Calculated properties

We ran rVV10 on TaNbIn (space group I4mm) and found that its density of states within about 0.2 eV of the Fermi level is 0.793 states/eV per atom and its mean Fermi velocity is 3.524 10⁵ m/s. We ran r²SCAN+D3(BJ) on ordered RbTa0.75Nb0.25O3 (space group Im-3m, No. 229) (remark: without LO-TO splitting) and found that its highest zone-center phonon frequency is 848 cm-1.